Calculations on the (P_Si + Fᵢ) complex in 4H-carborundum (4H polytype, silicon k site, +1 charge state, spin-1/2, approximate point group C1) with HSE06 hybrid DFT (remark: this charge is never the stable one) yield a summed spin population Σρ(C) of 0.84 electrons, a summed spin population Σρ(F) of 0.09 electrons, a summed spin population Σρ(P) of 0.01 electrons and a summed spin population Σρ(Si) of 0.07 electrons.